We ran r2SCAN ΔSCF on Mg_B-V_N in c-boron nitride (charge +2, atom: B with 3 N at 1.46 Å, 1.9 Å from the defect) (remark: such values missed their lab check, which had only other elements) and found that its B 1s BE shift due to initial-state effects, relative to the perfect lattice is 2.13 eV.
When diffusion of subsurface O toward the Al-terminated Al3Ti(110) surface (most weakly bound atom of a 10.0 atoms/nm² O adlayer (7 per cell), the rest remaining adsorbed, from its most stable site at a depth of 2.15–5 Å to its most stable subsurface site within 2.15 Å of the surface) is calculated with RPBE on rescaled rev-vdW-DF2 geometries (remark: not checked against measurements; the layer reconstructs the surface, and other reconstructions may be lower; not the effective barrier, as the route passes a lower minimum that would trap the atom), the saddle-point energy relative to the initial site, ZPE not included is 0.08 eV.